Calculated properties

Q: What does r²SCAN give for PbFeF<sub>6</sub> [R-3] (remark: without LO-TO splitting)?
A: The highest-frequency Γ mode without LO–TO splitting is 444 cm⁻¹.

Q: What does HSE06 give for Ga<sub>3</sub>AgAs<sub>2</sub>Se<sub>2</sub> [P-4m2] (+2.4% biaxial strain parallel to (110))?
A: The calculated VBM–CBM gap is 0.74 eV.